Simulation summary

barium zirconium titanium nitride Ba2ZrTiN4 (P4mm, no. 99), biaxial ε∥ = +2.4%, (001) plane
functional: LAK
energy relative to the unstrained cell: 12.92 meV/atom
mean in-plane stress, positive in tension: 4.960 GPa

monoclinic Ga2O3, biaxial ε∥ = +1.5%, (010) plane
functional: r2SCAN
energy relative to the unstrained cell: 5.436 meV/atom
mean in-plane stress, positive in tension: 5.442 GPa

stannite Cu2HgGeS4, -1.5% uniaxial strain parallel to [110]
functional: r2SCAN
energy relative to the unstrained cell: 1.224 meV/atom
uniaxial stress, positive in tension: -1.316 GPa

Mg3STe2 (P-3m1, no. 164), biaxial ε∥ = +1%, (10-10) plane
functional: r2SCAN
energy relative to the unstrained cell: 1.657 meV/atom
mean in-plane stress, positive in tension: 1.119 GPa

MgNbVO2F8 (Cm, no. 8), +1.2% uniaxial strain parallel to [100]
functional: rVV10
energy relative to the unstrained cell: 0.282 meV/atom
uniaxial stress, positive in tension: 0.503 GPa

ZnCdSSe (Cm, no. 8), biaxial ε∥ = +0.5%, (001) plane
functional: Stillinger-Weber (force field)
energy relative to the unstrained cell: 0.459 meV/atom
mean in-plane stress, positive in tension: 0.602 GPa

montroydite (HgO) (Pnma, no. 62), [100], [001] shear strain component = +3.38%
functional: HSE06+D3
energy relative to the unstrained cell: 0.460 meV/atom
shear stress: 0.265 GPa

intermetallic TiMoCu (P4/nmm, no. 129), biaxial ε∥ = +0.75%, (100) plane
functional: PET-MAD-S 1.6 (machine-learned potential)
energy relative to the unstrained cell: 1.159 meV/atom
mean in-plane stress, positive in tension: 1.713 GPa